Simulation summary

When monoclinic ordered MgSiAs<sub>0.5</sub>P<sub>1.5</sub> (C2, monoclinic) is calculated with r²SCAN shifted to the HSE06 gap, the refractive index at long wavelengths is 2.81, the electronic permittivity is 7.90, the refractive index at 589 nm is 3.08, the birefringence at long wavelengths is 0.028, the birefringence at 589 nm is 0.060 and the onset of direct absorption at 1 per μm is 2.74 eV.
We ran r²SCAN+rVV10 on monoclinic BaBiBSe<sub>4</sub> (C2/m, monoclinic) and found that its electrons per atom (filled shells, Ba 5p) is 6.0, its band centre from the valence band top (filled shells, Ba 5p) is -12.61 eV, its electrons per atom (filled shells, Bi 6s) is 1.9, its band centre from the valence band top (filled shells, Bi 6s) is -10.33 eV, its electrons per atom (filled shells, Bi 6p) is 2.3 and its electrons per atom (filled shells, B 2p) is 2.3.